DFT results

[r2SCAN with half a core hole] am-InGaZnO4, O atom (of a hydroxyl; neighbours Zn at 1.99 Å (which has 5 O), Ga at 2.01 Å (5 O), Zn at 2.25 Å (4 O); H at 0.989 Å; 0.99 Å from the defect) at interstitial H (charge +1; as a hydroxyl; nearest metals Ga at 2.5 Å, Zn at 2.5 Å, Zn at 2.7 Å, Ga at 2.7 Å and Ga at 2.8 Å), 1 eV broadening, energy scale calibrated to ZnO's measured peak (remark: such values missed their lab check; a learned potential made the glass; includes a lasting rearrangement of the glass): O K-edge absorption threshold (taken at a cross-section of 0.25 Mb) = 533.72 eV, intensity-weighted mean energy of the O K-edge absorption (528–548 eV) = 540.46 eV, O K-edge XANES peak energy (peak 1 of 2) = 536.4 eV, energy of the 2nd of 2 maxima in the oxygen K-edge X-ray absorption spectrum = 541.2 eV